- MnFe2P6 (manganese iron phosphide) [#58]: DFT (PBE) mass per unit volume 5.03 g/cm3, ΔE vs. competing phases 21 meV/atom, crystal binding energy relative to isolated atoms 4.37 eV/atom, electronic density of states at the Fermi level N(EF) 0.42 per eV per atom
- SrMnAsF [P4/nmm], transition: Néel: r2SCAN+rVV10 fit to orders Curie–Weiss temperature ΘCW from exchange parameters fitted to magnetic orderings -2563 K, magnon bandwidth from energy mapping 168 meV, magnon speed from a fit to the energies of magnetic configurations 30.9 km/s
- Ni1 O6 Sb2 Tc1 [#146]: r2SCAN meta-GGA maximum local magnetic moment 1.71 Bohr magnetons, saturation magnetic polarisation Js 0.00 T, energy advantage of parallel spin alignment over the best alternative arrangement -3 meV per magnetic atom
- Y3Pt3As2 (yttrium platinum arsenide) [#189]: r2SCAN meta-GGA heat of formation -1.3 eV/atom
- fcc scandium(II) hydride: r2SCAN meta-GGA mass per unit volume 2.89 g/cm3, ΔE vs. competing phases -33 meV/atom, crystal binding energy relative to isolated atoms 3.65 eV/atom, electronic density of states at the Fermi level N(EF) 0.22 per eV per atom [observed: density 2.851 g/cm³ (CaF2 type, 298 K)]
- cubic tricesium antimonide: r2SCAN meta-GGA total magnetic moment per atom 0.0 μB per atom
- SrHg [Fd-3m]: r2SCAN meta-GGA mass per unit volume 8.62 g/cm3, ΔE vs. competing phases 250 meV/atom, crystal binding energy relative to isolated atoms 1.46 eV/atom, electronic density of states at the Fermi level N(EF) 0.06 per eV per atom
- CsLaTiO4 (cesium lanthanum titanium oxide) [#4]: HSE06 hybrid DFT atomic volume 22 A^3/atom
- Tl4Pb3Se5 (thallium lead selenide) [#166]: r2SCAN+rVV10 heat of formation -0.5 eV/atom
- BaSrScSbO6 [I-4]: HSE06 hybrid DFT heat of formation -2.8 eV/atom
- Lu2S3 [Pnma]: HSE06 hybrid DFT total magnetic moment per atom 0.0 μB per atom
- Li2SrCa2O4 (lithium strontium calcium oxide) [#166]: an optimally tuned hybrid with spin-orbit coupling calculated energy band gap 6.2 eV
- K2MnCl5 (potassium manganese chloride) [#123]: r2SCANh total magnetic moment per atom 0.0 μB per atom
- Cl1 F7 Nb2 [#8]: r2SCAN+rVV10 mass per unit volume 3.73 g/cm3, crystal binding energy relative to isolated atoms 5.12 eV/atom
- A-type Y2O3 [P-3m1]: HSE06 hybrid DFT calculated energy band gap 5.8 eV [observed: Y2O3 (Ia-3): band gap 5.8 eV]
- strontium oxide chloride [#186]: DD-r2SCANH with spin-orbit coupling calculated energy band gap 8.0 eV
- Cr1 Fe1 H2 O4 [#4]: r2SCAN+U atomic volume 8 A^3/atom
- HfCo3B2 (hafnium cobalt boride) [#166]: DFT (PBE) heat of formation -0.6 eV/atom
- Ge1 Mn1 Te3 [#148]: DFT (PBE) heat of formation -0.1 eV/atom
- Ba3CoO4 [P21/m]: r2SCAN+U calculated energy band gap 2.4 eV
- silver plumbite [#15]: r2SCAN meta-GGA heat of formation -0.6 eV/atom
- calcite-type indium(III) borate [#167]: r2SCAN+rVV10 total magnetic moment per atom 0.0 μB per atom
- ordered Ba0.5Ca0.5Hg2P2 [#119]: r2SCAN meta-GGA total magnetic moment per atom 0.0 μB per atom
- LiMnCrF6 (lithium manganese chromium fluoride) [#163]: r2SCAN meta-GGA mass per unit volume 3.80 g/cm3, ΔE vs. competing phases -22 meV/atom, crystal binding energy relative to isolated atoms 4.59 eV/atom [observed: LiMnCrF6 (trigonal, P321): density 3.698 g/cm³ (X-ray density)]